Within HSE06 + spin-orbit coupling, CB electrons in BaCa(BO3)F in Cm is found to have a thermopower S with 1e+18 carriers/cm³ at 900 K of -558 μV/K, a thermopower S with 1e+19 carriers/cm³ at 900 K of -361 μV/K and a thermopower S with 1e+20 carriers/cm³ at 900 K of -175 μV/K.

Within DFT-r2SCAN, Mg3V2O8 in R-3m is found to have a maximum polar-mode LO frequency ωLO of 950 1/cm.